DFT results

## amorphous In-Ga-Zn oxide (In:Ga:Zn = 3:1:1), Zn atom (bonded to 4 O; 2.84 Å from the defect) at interstitial H (charge +1; as a hydroxyl; nearest metals In at 2.5 Å, Zn at 2.6 Å, In at 2.8 Å, In at 2.8 Å and Zn at 2.8 Å)
r²SCAN results
remark: not checked against measurements; a learned potential made the glass; includes a lasting rearrangement of the glass; without the cell's charged background, about 0.2 eV higher per unit of positive charge; with the core hole its sign may differ
initial-state Zn 1s binding-energy shift (relative to its element's mean in the defect-free film): -0.03 eV
initial-state Zn 1s binding-energy shift (relative to the same atom without the defect): 0.04 eV

## a-InGaZnO4 (low density, 4.75 g/cc), Zn atom (bonded to 4 O; 2.68 Å from the defect) at an O vacancy holding two H (charge +2; as one H on metal and a hydroxyl; the missing O was bonded to 2 In and 1 Zn; nearest metals In at 2.0 Å, Zn at 2.5 Å, Zn at 2.8 Å, Zn at 3.7 Å and Ga at 4.0 Å)
r²SCAN results
remark: not checked against measurements; a learned potential made the glass; includes a lasting rearrangement of the glass; without the cell's charged background, about 0.2 eV higher per unit of positive charge; with the core hole its sign may differ
initial-state Zn 1s binding-energy shift (relative to its element's mean in the defect-free film): 0.46 eV
initial-state Zn 1s binding-energy shift (relative to the same atom without the defect): -0.18 eV

## amorphous Ga-Zn-O with Ga:Zn = 1:1, Zn atom (bonded to 4 O; 3.38 Å from the defect) at an O vacancy (charge +2; the missing O was bonded to 2 Ga and 1 Zn; nearest metals Ga at 1.9 Å, Ga at 2.0 Å, Zn at 2.2 Å, Zn at 3.1 Å and Ga at 3.2 Å)
r²SCAN results
remark: not checked against measurements; a learned potential made the glass; without the cell's charged background, about 0.2 eV higher per unit of positive charge; with the core hole its sign may differ
initial-state Zn 1s binding-energy shift (relative to its element's mean in the defect-free film): -0.05 eV
initial-state Zn 1s binding-energy shift (relative to the same atom without the defect): 0.27 eV

## amorphous Ga-Zn-O with Ga:Zn = 5:1, Zn atom (bonded to 4 O; to 5 O without the defect; 3.80 Å from the defect) at an O vacancy (charge 0; the missing O was bonded to 3 Ga; nearest metals Ga at 1.6 Å, Ga at 1.6 Å, Ga at 2.3 Å, Ga at 3.3 Å and Ga at 3.7 Å)
r²SCAN results
remark: not checked against measurements; a learned potential made the glass; with the core hole its sign may differ
initial-state Zn 1s binding-energy shift (relative to its element's mean in the defect-free film): 0.04 eV
initial-state Zn 1s binding-energy shift (relative to the same atom without the defect): 0.28 eV

## amorphous 1:1:4 indium-gallium-zinc oxide, Zn atom (with a share of the trapped electrons; neighbours O at 2.04, 2.07 and 2.11 Å; nearest metal Zn at 2.67 Å; 1.57 Å from the defect) at an O vacancy holding one H (charge -1; as H on metal; the missing O was bonded to 1 Ga and 2 Zn; nearest metals Zn at 1.6 Å, Zn at 1.7 Å, Zn at 2.1 Å, Zn at 2.2 Å and Zn at 3.3 Å)
r²SCAN results
remark: not checked against measurements; a learned potential made the glass; it may ionize in a larger cell; metals trap two of the electrons, and in HSE06 such forms are almost never as stable as charge +1; includes a lasting rearrangement of the glass; without the cell's charged background, about 0.2 eV higher per unit of positive charge; with the core hole its sign may differ
initial-state Zn 1s binding-energy shift (relative to its element's mean in the defect-free film): 0.64 eV
initial-state Zn 1s binding-energy shift (relative to the same atom without the defect): 0.82 eV

## amorphous 5:1:6 indium-gallium-zinc oxide, Zn atom (bonded to 4 O; 2.59 Å from the defect) at interstitial H (charge -1; as a hydroxyl; nearest metals Zn at 2.1 Å, In at 2.4 Å, Zn at 2.5 Å, Zn at 2.6 Å and Zn at 2.9 Å)
r²SCAN results
remark: not checked against measurements; a learned potential made the glass; the structure isn't a minimum in HSE06; it may ionize in a larger cell; metals trap two of the electrons, and in HSE06 such forms are almost never as stable as charge +1; includes a lasting rearrangement of the glass; without the cell's charged background, about 0.2 eV higher per unit of positive charge; with the core hole its sign may differ
initial-state Zn 1s binding-energy shift (relative to its element's mean in the defect-free film): 0.13 eV
initial-state Zn 1s binding-energy shift (relative to the same atom without the defect): 0.25 eV

## amorphous Ga-Zn-O with Ga:Zn = 1:2, Zn atom (bonded to 4 O; 3.89 Å from the defect) at an O vacancy (charge 0; the missing O was bonded to 2 Ga and 1 Zn; nearest metals Ga at 1.5 Å, Ga at 1.6 Å, Zn at 2.0 Å, Zn at 2.7 Å and Zn at 3.6 Å)
r²SCAN results
remark: not checked against measurements; a learned potential made the glass; with the core hole its sign may differ
initial-state Zn 1s binding-energy shift (relative to its element's mean in the defect-free film): 0.14 eV
initial-state Zn 1s binding-energy shift (relative to the same atom without the defect): -0.04 eV

## amorphous In-Zn-O with In:Zn = 1:3, Zn atom (bonded to 4 O; to 5 O without the defect; 2.19 Å from the defect) at interstitial H (charge -1; as a hydroxyl; nearest metals Zn at 2.2 Å, Zn at 2.4 Å, Zn at 2.4 Å, In at 2.6 Å and Zn at 2.7 Å)
r²SCAN results
remark: not checked against measurements; a learned potential made the glass; it may ionize in a larger cell; metals trap two of the electrons, and in HSE06 such forms are almost never as stable as charge +1; includes a lasting rearrangement of the glass; without the cell's charged background, about 0.2 eV higher per unit of positive charge; with the core hole its sign may differ
initial-state Zn 1s binding-energy shift (relative to its element's mean in the defect-free film): 0.39 eV
initial-state Zn 1s binding-energy shift (relative to the same atom without the defect): 0.55 eV

## amorphous 2:1:3 indium-gallium-zinc oxide, Zn atom (bonded to 4 O; 3.81 Å from the defect) at an O vacancy (charge 0; the missing O was bonded to 1 In, 2 Ga and 1 Zn; nearest metals Ga at 1.5 Å, In at 1.9 Å, Zn at 2.0 Å, Ga at 2.4 Å and In at 3.2 Å)
r²SCAN results
remark: not checked against measurements; a learned potential made the glass; with the core hole its sign may differ
initial-state Zn 1s binding-energy shift (relative to its element's mean in the defect-free film): -0.20 eV
initial-state Zn 1s binding-energy shift (relative to the same atom without the defect): -0.02 eV

## amorphous In-Ga-Zn oxide (In:Ga:Zn = 1:1:2), Zn atom (bonded to 3 O and 1 H; to 4 O without the defect; 1.77 Å from the defect) at an O vacancy holding one H (charge +1; as H on metal; the missing O was bonded to 1 Ga and 2 Zn; nearest metals Ga at 1.8 Å, Zn at 2.0 Å, Zn at 2.5 Å, Zn at 3.5 Å and Zn at 3.7 Å)
r²SCAN results
remark: not checked against measurements; a learned potential made the glass; without the cell's charged background, about 0.2 eV higher per unit of positive charge; with the core hole its sign may differ
initial-state Zn 1s binding-energy shift (relative to its element's mean in the defect-free film): 0.57 eV
initial-state Zn 1s binding-energy shift (relative to the same atom without the defect): 0.97 eV

## amorphous In-Ga-Zn oxide (In:Ga:Zn = 2:1:2), Zn atom (bonded to 5 O; 2.58 Å from the defect) at interstitial H (charge +1; as a hydroxyl; nearest metals Zn at 2.5 Å, Zn at 2.6 Å, In at 2.8 Å, Zn at 2.9 Å and Zn at 3.0 Å)
r²SCAN results
remark: not checked against measurements; a learned potential made the glass; without the cell's charged background, about 0.2 eV higher per unit of positive charge; with the core hole its sign may differ
initial-state Zn 1s binding-energy shift (relative to its element's mean in the defect-free film): 0.35 eV
initial-state Zn 1s binding-energy shift (relative to the same atom without the defect): 0.38 eV

## amorphous 5:1:3 indium-gallium-zinc oxide, Zn atom (neighbours O at 1.91, 1.98, 1.98 and 1.99 Å; nearest metal In at 2.86 Å), undefected host, quenched structure no. 1
r²SCAN results
remark: not checked against measurements; a learned potential made the glass
initial-state Zn 1s binding-energy shift (relative to its element's mean in the defect-free film): -0.33 eV